DFT results

Formula  Symmetry  System  Method  Remark  Result
Hg1 Pt1 Te36 Zn34  Pmm2, no. 25  -  DFT (r2SCAN)  -  calculated band-gap energy 0.00 eV
La4 O1 Zn2  I4/mmm, no. 139  -  r2SCAN+rVV10  -  shear elastic modulus 23 GPa; elastic modulus 61 GPa
H6 Na4 Ru1  P4/mnc, no. 128  -  r2SCAN+rVV10  -  net spin moment 0.00 μ_B/atom
ZrSn2  Fddd  (001) surface  DFT (r2SCAN)  -  electron work function 4.21 eV
Gd2MgHfO6  P21/m  (121) surface  band alignment (HSE06, as a correction to r2SCAN)  about 1.3 eV more on a face of like energy  conduction-band discontinuity ΔE$_C$ with respect to GaAs (HSE06 hybrid functional) 2.70 eV
Co2Ir3  R-3m  -  DFT (r2SCAN)  -  crystallographic density D$_x$ 17.63 g/cc; energy above the lowest-energy combination of other phases 12 meV atom⁻¹; energy of cohesion 6.15 eV per atom; N(E$_F$) 0.66 per eV per atom
Ca1 Ni1 O6 Ta1 Y1  P2$_1$, no. 4  (001) face, against: GaAs  band alignment (HSE06, as a correction to r2SCAN+U)  from the mean of two faces 1.5 eV apart; about 1.6 eV more on a face of like energy  E$_v$(GaAs) − E$_v$ at the HSE06 level 0.78 eV
As1 B1 C39 Ge1 Si38  P1, no. 1  -  DFT (r2SCAN)  -  high-frequency dielectric constant ε$_∞$ (r2SCAN) 6.79